First-principles data

At the DFT (r2SCAN) level, interstitial H in amorphous InGaZnO4 of low density (5.53 g/cm³) (charge -1, with H bonded to In at 1.99 Å, In at 2.00 Å, and 2.48 Å from the nearest O) (remark: a learned potential made the glass; this method's wavenumbers just missed their lab check) shows a highest harmonic vibrational frequency of H of 1176 cm⁻¹ and a Bader charge of H of -0.48 e.